Compound	Space group	System	Theory	Remark	Result
the gas-phase ligand exchange Sn(N(CH3)2)4 + Zn(C2H5)2 → Sn(N(CH3)2)3(C2H5) + Zn(N(CH3)2)(C2H5)	-	-	r2SCAN-D4//ωB97X-D3(BJ)	not checked against measurements	298 K activation enthalpy for the singlet channel measured from the separated-reactant asymptote -21.7 kJ/mol
Co	P63/mmc	in shear on (0001) along [1-100], other stresses relaxed	DFT-r2SCAN	-	true shear stress at a shear strain of 7.9% 3.71 GPa; true shear stress at a shear strain of 8.8% 3.77 GPa; true shear stress at a shear strain of 9.2% 3.76 GPa; true shear stress at a shear strain of 9.6% 3.61 GPa
MoP	P-6m2	interstitial nitrogen atom, p(N2) = 1 bar, compound formation neglected	RPBE on rescaled r2SCAN geometries	not checked against measurements	log₁₀ c_eq (dissolved N atoms per host atom, T = 100 °C) -43.9; log₁₀ c_eq (dissolved N atoms per host atom, T = 400 °C) -26.5; log₁₀ c_eq (dissolved N atoms per host atom, T = 800 °C) -18.3
amorphous oxide of In and Ga in the atomic ratio 1:2	-	O atom (of a hydroxyl; neighbours Ga at 1.90 Å (which has 4 O), Ga at 2.15 Å (6 O), In at 2.59 Å (5 O); H at 0.986 Å; 0.99 Å from the defect) at interstitial H (charge +1; as a hydroxyl; nearest metals Ga at 2.3 Å, Ga at 2.7 Å, In at 2.7 Å, Ga at 2.8 Å and Ga at 2.9 Å)	LAK on r2SCAN geometries	such values missed their lab check; a learned potential made the glass; includes a lasting rearrangement of the glass	¹⁷O C_Q 5.69 MHz; electric-field-gradient (EFG) asymmetry η 0.75
clean m-HfO2(-111)	-	Si atom (bonded to 2 H and N, and to O of the surface) of intact adsorbed trisilylamine, θ = 0.76 nm⁻²	r2SCAN ΔSCF on r2SCAN+rVV10 geometries	its lab check passed, but had no case like this; at best metastable, as a reacted form is lower	binding energy E_b of the silicon 2p3/2 level with respect to the vacuum level of the surface without adsorbates (calibrated to one measured line) 106.11 eV
surface step SiH3Cl* → SiH3* + Cl* on the Ni termination of δ-Ni2Si(100) (cell axes b < a < c) covered beforehand with 2.9 PF3 per nm²	-	in-plane cell area 1.05 nm²	harmonic transition-state theory on optB88-vdW//rev-vdW-DF2	the same calculation in rev-vdW-DF2 missed its lab check on clean surfaces' barriers; the barrier may be too high, as the path starts above the reactants' lowest state; the layer rearranges into a higher form than its reference, and a lower one may exist	base-10 logarithm of the reaction probability per incident gas molecule at 300 °C, if not blocked by the layer 0.0
amorphous oxide of Ga and Zn in the atomic ratio 1:5	-	Ga atom (bonded to 4 O; 3.58 Å from the defect) at interstitial H (charge -1; as a hydroxyl; nearest metals Ga at 2.2 Å, Ga at 2.5 Å, Zn at 2.6 Å, Zn at 2.6 Å and Zn at 2.9 Å)	DFT-r2SCAN	such values missed their lab check; a learned potential made the glass; it may ionize in a larger cell; metals trap two of the electrons, and in HSE06 such forms are almost never as stable as charge +1	⁷¹Ga quadrupole coupling constant (C_Q) -16.3 MHz; electric-field-gradient (EFG) asymmetry η 0.03
clean CoSi2(111) surface with Si–Co–Si trilayer termination	-	N atom (bonded to H, N and C) of intact adsorbed benzotriazole, θ = 0.91 nm⁻²	PBEsol ΔSCF on r2SCAN+rVV10 geometries	not checked against measurements	core-level N 1s binding-energy shift (relative to N bonded to H, C and N in gaseous benzotriazole, after adding the adsorbate-free surface's work function) -0.53 eV